DFT results

a bilayer of PtSSe (Se-Pt-S from the bottom) on GaS in AbbA AbC stacking, sites lettered from the bottom, anions in capitals, strained to a common lattice; optB86b-vdW (remark: not checked against measurements); electrostatic potential step (vacuum above minus below) -780.8 mV
gaseous V(NtBu)Cl3, name: (tert-butylimido)trichlorovanadium; ωB97M-V without VV10//ωB97X-D3(BJ) (remark: not checked against measurements); mean static electronic polarizability 20.7 Å³
substitutional bismuth on an titanium site in a-Ti38B25N37, site average; PBEsol on r2SCAN geometries (remark: not checked against measurements; a learned potential made the glass; other atoms move most in some hops; some hops end in hardly any well; sites were chosen for an easy hop of the host's atom); barrier to hop into a neighbouring Ti vacancy 0.50 eV
(Sr, Sn) co-doped layered hexagonal AlN with 8.33% Sr and 8.33% Sn on the cation sites, layers held flat, zero pressure, one Al40Sr4Sn4N48 SQS; r2SCAN+rVV10; mean Bader charge of Al 2.50 e; mean Bader charge of Sr 1.37 e; mean Bader charge of Sn 2.15 e; mean Bader charge of N -2.38 e
pristine In0.5Ga0.5As(110), surface As atom (bonded to Ga and In, and to N of the adsorbate; 1.2 Å above the adsorbate-free surface's top heavy atom) beside reacted NF3 (split into F2N (on As) and F (on Ga and In)), adsorbate coverage of 0.69 per nm²; HSE06 ΔSCF on r2SCAN+rVV10 geometries (remark: its lab check passed, but had no case like this; the alloy is an ordered stand-in; other products may be lower); core-level As 3d5/2 binding-energy shift (relative to the substrate's own line) 0.62 eV
(2×1)-reconstructed Si(100) carrying one Cl on every dimer atom, etch step Cl(g) → Cl (on its neighbour Si), with none of the surface's bonds parted (the first reaction of Cl• near the Si-Si back bond of (*O)(*Si)(*SiCl)SiCl; O inserted in one of its back bonds), cell area 1.18 nm²; HSE06-D3(BJ)//r2SCAN+rVV10 (remark: this method missed its lab check on barriers; another bond may react more easily; its electronic state is in doubt; semilocal DFT tends to lower or remove radicals' barriers; the etchant has already bound at the start; the path was followed in a higher electronic state; the saddle may be that of another motion); activation barrier (from the start of the path) 0.44 eV
α-In2Se3-prototype In2Te3 bilayer (top layer fourfold side down, bottom layer fourfold side up) sliding from AcBbA BcCaB to AcBbA CaAbC, anion positions in capital letters, lowest atomic plane first; rev-vdW-DF2 (remark: not checked against measurements; a layer's own planes slip at some shifts, so it may keep its form only by symmetry; sensitive to the choice of valence shells); interlayer binding energy 15.86 meV/Å²; peak interlayer shear stress 310 MPa
wurtzite GaN (space group P63mc), Ge on Ga's site next to Li on Ga's site, charge +1, spin 1, about C1 symmetry, nucleus: Ge with 4 N at 1.83 to 1.90 Å, part of the defect, 3.87 Å from the atom with the most spin; r2SCAN on HSE06 geometries; quadrupole coupling eQVzz/h of ⁷³Ge 21.0 MHz; net spin on the atom (in its Voronoi cell) 0.000 electrons
the aqueous oxidation of the Si-H bond of Si(OH)3-H by H2O2 with NH3, 3 further explicit waters, etchant at 1 mol/L, its parts already together, multistep oxidation; LC-ωPBE-D3(BJ)/SMD//B3LYP-D4 (remark: this method missed its lab check); Gibbs energy of the reactant complex relative to the separated reactants (25 °C) 13.0 kJ/mol; Gibbs energy of the first transition state relative to the separated reactants (Si-O forms, 25 °C) 56.0 kJ/mol; Gibbs energy of the intermediate relative to the separated reactants (adduct, 25 °C) 34.6 kJ/mol; Gibbs energy of the second transition state relative to the separated reactants (H-O forms, Si-H breaks, O-O breaks and H transfer, 25 °C) 107.1 kJ/mol; Gibbs energy of the product complex relative to the separated reactants (25 °C) -422.7 kJ/mol
cubic-phase TaN (100) surface, bare before adsorption, with 10.4 × 10¹⁴ H atoms/cm² adsorbed, cell area 0.77 nm²; r2SCAN+rVV10 (remark: a rebuilt layer, which a real surface needn't reach; the slab may be too thin; the starting surface has a lower form); number of broken back bonds in the cell 8
Ba-site co-substituted BaTiO3 perovskite (1 La + 1 Na, 8-f.u. cell), most stable configuration found, cell and ions fully relaxed, Cm symmetry; r2SCAN+rVV10 (remark: not checked against measurements); mean bond length of Ti 1.955 Å; shortest bond of Ti 1.856 Å; effective coordination number of Ti 5.4; largest displacement of Ti from its ideal site 0.19 Å; largest displacement of O from its ideal site 0.12 Å
forward step from cyclo[CH2CH2CH2CH2CH]* to cyclo[CH2CH2CH2CHCH]* + H* on the Al/Cu-terminated (101) surface of θ-CuAl2; r2SCAN+rVV10//rev-vdW-DF2 (remark: the same calculation in rev-vdW-DF2 missed its lab check); activation barrier from the adsorbed reactant 1.19 eV
theta-Al2O3 (space group C2/m, monoclinic), Al-site Ga complexed with Al-site Mg (GaAl–MgAl), charge +1, spin 1, on the Al site with 4 O at a mean 1.77 Å and the Al site with 6 O at a mean 1.93 Å, about C1 symmetry, nucleus: O with 2 Al at 1.83 to 1.97 Å and 1 Mg at 2.10 Å, 3.18 Å from the atom with the most spin; HSE06 hybrid DFT; isotropic ¹⁷O hyperfine coupling a -25.2 MHz; axial ¹⁷O hyperfine coupling b (A∥ = a + 2b) -60.8 MHz; quadrupole coupling eQVzz/h of ¹⁷O -13.8 MHz; field-gradient asymmetry η 0.31; net spin on the atom (in its Voronoi cell) 0.803 electrons; net s spin on the atom (in its PAW sphere) 0.012 electrons
rutile TiO2, Ti-site Ir (IrTi), charge +2, spin 3/2, about D2h symmetry, nucleus: O with 3 Ti at 1.93 to 2.00 Å, 4.56 Å from the atom with the most spin, mean of 8 alike; HSE06 hybrid DFT (remark: the sign means little, as η is near 1); quadrupole coupling eQVzz/h of ¹⁷O -1.46 MHz; field-gradient asymmetry η 0.99
amorphous HfO2 with 6.7 OH per nm², then modified (added HCl: 0.8 per nm²), recoil ejection of H2O from the surface, individual trajectory after a 1.911 eV surface-normal kick toward the vacuum on H2O as a whole, linked to the slab by 1 O–Hf bond, its O located 0.73 Å below the uppermost atom, 1.19 nm² cell at 0 K; r2SCAN molecular dynamics (remark: may be off, as the trajectory didn't conserve energy well; a learned potential made the glass); largest displacement in the slab (as the H2O comes clear) 0.32 Å
MoSi2 (space group I4/mmm), randomly placed Mo atoms on Si sites, 12.2 per 100 lattice sites, or 18% of the Si sites, begun with parallel moments; LDA on PBEsol geometries (remark: a cell changed shape, which a film might not allow; relaxed without spin); mean size of an atom's magnetic moment 0.00 μB; largest size of an atom's magnetic moment 0.00 μB